Calculated properties

Compound, Symmetry, Method, Remark, Result, measured
CsSr₂UO₅, Immm, r2SCAN+U, -, mean atomic volume 18.5 Å³ per atom, -
CuCr₄O₁₂, C2, r2SCAN+U, -, degree of spin polarization of the current 100 %, -
La2MgGe2, P4/mbm, r²SCAN, -, ρλ along the worst axis 41.6 ×10⁻¹⁶ Ω m², -
Mg14GaSi, Amm2, r²SCAN, -, R(450 nm) 87 %; R(550 nm) 86 %; R(633 nm) 86 %; R(650 nm) 86 %, -
Cs₄GeTe₆, P2₁/c, r2SCAN + spin-orbit coupling, -, spin splitting ΔEVB 0.00 meV; α (VB spin splitting) 0.00 eV Å; conduction-band spin splitting 0.00 meV; spin-splitting strength α in the conduction band 0.00 eV Å, -
anti-bixbyite calcium nitride, -, HSE06, -, calculated Eg^dir 2.09 eV; calculated Eg (with SOC) 2.05 eV, "band gap 1.55 eV (α, anti-bixbyite)"
Tl2Sn3Se6, C2/m, r2SCAN+rVV10, -, "absorption cross section per particle volume (C_abs/V) for a small sphere immersed in water, 400 to 700 nm 8.6 μm²/μm³; absorption cross section per particle volume (C_abs/V) for a small sphere immersed in water, 700 to 1350 nm 5.2 μm²/μm³", -
La₅Ga₅Al₂, C2/m, r²SCAN, -, interband imaginary permittivity ε″ at 0.5 eV 53; interband imaginary permittivity ε″ at 0.75 eV 38; interband imaginary permittivity ε″ at 1 eV 31; interband imaginary permittivity ε″ at 1.25 eV 27; interband imaginary permittivity ε″ at 1.5 eV 23; interband imaginary permittivity ε″ at 2 eV 20, -
YMgCuP₂, P3m1, r2SCAN shifted to the HSE06 gap, -, refractive index perpendicular to the c axis at 589 nm 4.45; refractive index at 589 nm for light polarized along c 4.72, -
Ca₂MnAl₂Si₃O₁₃, P2₁/m, r2SCAN+U, -, electron effective mass m* 26.00 m₀, -
Heusler YAu₂In, -, r²SCAN, -, heat of formation -0.77 eV atom⁻¹, -
ZrFe4P12, Im-3, r²SCAN, -, nearest-neighbour bond length d(Fe–P) 2.22 angstrom; nearest-neighbour bond length d(Zr–P) 2.92 angstrom, -
CaAu₂Zn₂Ga₂, R3̄m, r²SCAN, -, mean atomic volume 19.2 Å³ per atom, -
ScPdGe, Pnma, r²SCAN, -, magnitude of e²qQ/h at the Pd site 48.1 MHz; frequency of the uppermost Pd NQR line 13.2 MHz; Vzz(Ge) 4.28 ×10²¹ V/m²; electric field gradient asymmetry η at the germanium nucleus 0.60; magnitude of e²qQ/h at the Ge site 20.3 MHz; frequency of the uppermost Ge NQR line 3.28 MHz, -
Zr2Ag3, P4/nmm, r²SCAN, -, interband imaginary permittivity ε″ at 3 eV 10; interband imaginary permittivity ε″ at 5 eV 8.0, -
C₁₂H₁₆N₂O₆S₂, P2₁/c, r2SCAN+rVV10, -, VB1–VB2 splitting 0.02 eV, -
SrCaAg, Cmcm, r²SCAN, -, stiffness coefficient c11 45.7 GPa; stiffness coefficient c12 18.7 GPa; stiffness coefficient c13 10.3 GPa; stiffness coefficient c22 35.5 GPa; stiffness coefficient c23 19.2 GPa; stiffness coefficient c33 39.9 GPa, -
Fe3C-type Pt₃Si, -, r²SCAN, "metallic, and in good metals electrons carry most of the heat", electronic part of the thermal conductivity at room temperature derived from the electrical resistivity via the W–F law 20 W m-1 K-1; K/G 4.54; longitudinal sound velocity 4.08 km/s; transverse elastic wave velocity vt 1.68 km/s; Debye-averaged speed of sound 1.90 km/s; Debye characteristic temperature 231 K; minimum lattice thermal conductivity 0.69 W m-1 K-1, -
KNa₃TcO₅, C2/m, r2SCAN shifted to the HSE06 gap, -, calculated energy difference ΔE (absorption onset minus band gap) 0.06 eV; lowest photon energy with direct absorption coefficient α_dir ≥ 10 μm⁻¹ 2.89 eV; 589 nm absorption coefficient due to k-conserving transitions 0.26 per μm; photovoltaic efficiency limit of a 0.5 μm film from direct optical transitions 11.0 %, -
CaMg2VF8, Cmmm, r2SCAN+U, -, total magnetic moment per atom 0.25 Bohr magnetons per atom, -
Ag₇Ga, Fm3̄m, r²SCAN, -, Ag 4d PDOS per atom integrated over occupied states 9.9; band center ε_4d − EF of occupied Ag states -4.90 eV; Ga 4s PDOS per atom integrated over occupied states 1.5; band center ε_4s − EF of occupied Ga states -6.38 eV; Ga 4p PDOS per atom integrated over occupied states 2.7; band center ε_4p − EF of occupied Ga states -3.26 eV, -
Cr₃RhIr₄, I4/mmm, r²SCAN, -, max. atomic-sphere spin moment ms 2.61 μ_B, -
MgNi2Ge, P63/mmc, r²SCAN, -, density of states at the Fermi level 0.56 per eV per atom, -
LiBe2AlSe4, I-42m, r²SCAN, -, magnitude of e²qQ/h at the Be site 0.125 MHz; frequency of the uppermost Be NQR line 0.063 MHz; Vzz(Al) -1.04 ×10²¹ V/m²; electric field gradient asymmetry η at the aluminum nucleus 0.00; magnitude of e²qQ/h at the Al site 3.68 MHz; frequency of the uppermost Al NQR line 1.10 MHz, -
Cs₂GeTe₄, Pnma, r2SCAN+rVV10, -, calculated band-gap energy 0.66 eV, -
Co2SiO4, Fd-3m, r2SCAN+U, -, valence-band effective DOS at room temperature 1.5e+20 per cm³; E(VB) − E(VB−1) in the spin channel of the valence-band maximum 0.21 eV; magnitude of the VBM offset between spin channels 0.12 eV, -
CaAg₂TiS₄, I4̄2m, r2SCAN + spin-orbit coupling, -, SOC-corrected r2SCAN band gap 1.55 eV, -
BaCu3Si2, C2/m, r²SCAN, -, L* (CIELAB colour) 75; CIELAB a* 1; color parameter b* 4; chroma C* 5, -
NaLi₂Ru₆O₁₂, P6̄, r²SCAN, -, mean Bader basin volume V_Bader of Na 8.7 Å3; mean Bader basin volume V_Bader of Li 3.1 Å3; mean Bader basin volume V_Bader of Ru 10.9 Å3; mean Bader basin volume V_Bader of O 10.9 Å3, -
ordered LaTe₀.₅Se₀.₁₂₅S₀.₃₇₅, R3̄m, r2SCAN+rVV10, -, reflection dip wavelength λ_dip 510 nm; reflectivity at the dip wavelength 15 %, -
CaMgSn, P6̄2m, r²SCAN, -, solar-weighted absorptance of an optically thick sample 45 %; visible transmittance T_vis at a film thickness of 10 nm 14 %; hyperbolic bandwidth 0.00 eV; interband ε2 averaged over 800–2500 nm 3.0, -
Cu₄AuBi, F4̄3m, r²SCAN, -, Bi 6p PDOS per atom integrated over occupied states 3.5; band center ε_6p − EF of occupied Bi states -4.22 eV, -